| Compound | Space group | System | Functional | Result |
|---|---|---|---|---|
| monoclinic SnNaF2Br | P21/m | (010) face, 4.0 Å slab | HSE | calculated band gap 5.0 eV |
| monoclinic ordered CdSe0.75Te0.25 | Pm | P substituting for Se (P_Se) (site 3 of 3), 1-in-12 replacement | r²SCAN | substitution energy 2.2 eV |
| tetragonal Al2GaZr | I4/mmm | Zn substituting for Ga (Zn_Ga), 1-in-9 replacement | PET-MAD-S 1.6 (machine-learned potential) | substitution energy 0.6 eV |
| rhombohedral PdMnTe2 | R3m | P substituting for Te (P_Te) (next to 3 Mn and 1 Pd), 1-in-14 replacement | rVV10 | substitution energy 0.3 eV |
| tetragonal CoRu3Ca2Ge4 | P-4m2 | Fe substituting for Ru (Fe_Ru) (site 1 of 3), 1-in-9 replacement | HSE | substitution energy 2.2 eV |
| PdBaS2 | - | (110)-cut slab, thickness ~11 Å, Ca replacing the outermost Ba atoms | TASK | ionization potential 4.2 eV |
| cubic AlIrZrMg | F-43m | Y substituting for Zr (Y_Zr), 1-in-8 replacement | GGA-PBEsol | calculated widest gap near the Fermi level 0.869 eV; calculated gap between filled and empty levels 0.000 eV |
| tetragonal Pt7ZrGe2 | I4/mmm | (100) face, 8.0 Å slab | GGA-PBEsol | surface energy 2.0 J/m2 |